| Crystal | Case | Functional | Remark | Result |
|---|---|---|---|---|
| Ge(111):H with one H per top Ge | etch step (*Ge)3GeCl + H2O(g) → (*Ge)2GeCl(OH) + *GeH (H2O breaking the Ge-Ge back bond), 1.25 nm^2 surface supercell | r2SCAN+rVV10 | - | germanium-oxygen distance in the transition-state geometry, for the bond that forms 1.90 Å; germanium-hydrogen distance in the transition-state geometry, for the bond that forms 1.70 Å; interatomic O-H distance in the activated complex (bond cleaved by the reaction) 1.27 Å; r‡(Ge-Ge), bond cleaved in the reaction 3.32 Å; lower bound on ν‡, the imaginary frequency at the saddle point 871 cm^-1 |
| Si0.5Ge0.5(100)-(2×1), with one H on each dimer atom | etch step (*Ge)(*Si)(*SiH)GeH + H2O(g) → (*Ge)(*Si)GeH(OH) + *SiH2 (H2O breaking the Ge-Si dimer bond), at the Ge that starts bonded to H at 1.54, Si at 2.40, Si at 2.46 and Ge at 2.44 Å, whose 2.46 Å bond breaks, 1.22 nm² cell | r2SCAN+rVV10 | one random arrangement of the alloy | Ge-O distance at the transition state (a bond that the reaction forms) 2.17 Å; Si-H distance at the transition state (a bond that the reaction forms) 2.30 Å; oxygen–hydrogen separation in the transition state for the bond that breaks 1.00 Å; germanium–silicon separation in the transition state for the bond that breaks 3.28 Å |